Simulation summary

Q: What does DFT-r2SCAN give for Fe4AlGeO8 in R3?
A: The shear modulus is 80 GPa and the elastic modulus is 211 GPa.